First-principles data

When trigonal ordered AlTe0.5Se0.25S0.25 in P3m1, no. 156 (at 8 GPa) is calculated with DFT-LDA, the lowest zone-center optical phonon frequency (negative if imaginary) is 39.98 cm^-1.
We ran MACE-MPA-0+D3(BJ) (machine-learned potential) on orthorhombic lead metasilicate (PbSiO3) in Cmcm, no. 63 and found that its lowest zone-center optical phonon frequency (negative if imaginary) is 46.66 cm^-1.
We ran rigid-ion Morse (force field) on tetragonal STO in I4/mcm, no. 140 (+1% uniaxial strain along [001]) (remark: doubtful: the result may have an error that comes from the set-up or the analysis) and found that its lowest zone-center optical phonon frequency (negative if imaginary) is 167.0 cm^-1.
We ran DFT-LDA on BN in Fmm2 (at 3 GPa) and found that its lowest zone-center optical phonon frequency (negative if imaginary) is 737.0 cm^-1.
When trigonal ReMoWSe9 in P3m1, no. 156 is calculated with PET-MAD-S 1.6 (machine-learned potential), the lowest zone-center optical phonon frequency (negative if imaginary) is -53.01 cm^-1.
When Al5GaP6 in P31m is calculated with DFT (PBE), the lowest zone-center optical phonon frequency (negative if imaginary) is 97.76 cm^-1 and the direction-averaged optical dielectric constant is 8.540.
When tetragonal Sc3Y2N5 in I4/mmm, no. 139 is calculated with PET-OMAD-S (machine-learned potential), the lowest zone-center optical phonon frequency (negative if imaginary) is 126.4 cm^-1.
We ran DFT (PBEsol) on W2MoSi6 in C222 (at 10 GPa) and found that its lowest zone-center optical phonon frequency (negative if imaginary) is 162.0 cm^-1.
When orthorhombic PdNi3 in Cmmm, no. 65 is calculated with EAM (force field), the lowest zone-center optical phonon frequency (negative if imaginary) is 92.78 cm^-1.
We ran DFT (PBEsol) on rhombohedral ScInO3 in R-3, no. 148 and found that its lowest zone-center optical phonon frequency (negative if imaginary) is 126.1 cm^-1, its direction-averaged optical dielectric constant is 4.419, its polarization-averaged long-wavelength refractive index is 2.102 and its signed birefringence (nε − nω) is -0.163.
When rhombohedral Zn2AsBr in R3m, no. 160 (+2.25% shear strain between [0001] and [1-100]) is calculated with DFT-LDA, the lowest zone-center optical phonon frequency (negative if imaginary) is 39.78 cm^-1.
When chalcopyrite copper gallium diselenide in I-42d, no. 122 (at 6 GPa) is calculated with SevenNet-l3i5 (machine-learned potential), the lowest zone-center optical phonon frequency (negative if imaginary) is 46.89 cm^-1.
We ran DFT (PBEsol) on AgNa3O2 in R-3m and found that its lowest zone-center optical phonon frequency (negative if imaginary) is -72.07 cm^-1.
We ran MACE-MPA-0 (machine-learned potential) on orthorhombic SrYCo4C4 in F222, no. 22 and found that its lowest zone-center optical phonon frequency (negative if imaginary) is 77.93 cm^-1.
We ran PET-OMAD-S (machine-learned potential) on hcp iron in P6_3/mmc, no. 194 (+3% uniaxial strain along [11-20], other dimensions held) and found that its lowest zone-center optical phonon frequency (negative if imaginary) is 242.8 cm^-1.
We ran PET-OMat-S (machine-learned potential) on MnRuPt2Ni4 in Pmm2 and found that its lowest zone-center optical phonon frequency (negative if imaginary) is 92.55 cm^-1.